Computed values

Crystal	Space group	Functional	Formation energy from the elements [eV/atom]	measured
Cu15Fe3Sc16AlTiO38N	Cm	r2SCAN+U	-2.6	-
intermetallic MgZrCu4	F-43m	DFT-r2SCAN	-0.2	-
bismuth aluminum oxide BiAl3O6	Pcca	r2SCAN+rVV10	-2.8	-
BeGaSiP3	Cc	r2SCAN+rVV10	-0.5	-
Cs23Ca3GdNi4F48	Cm	r2SCAN+U	-2.9	-
Cr3O4	I41/amd	r2SCANh	-2.3	Cr3O4 (phase not stated): formation enthalpy = -1417.5 kJ/mol (298 K)
nickel zirconium selenide NiZrSe5	P21/m	HSE06+D3	-0.8	-
hafnium silicide HfSi3	Pmma	DFT-r2SCAN	-0.3	-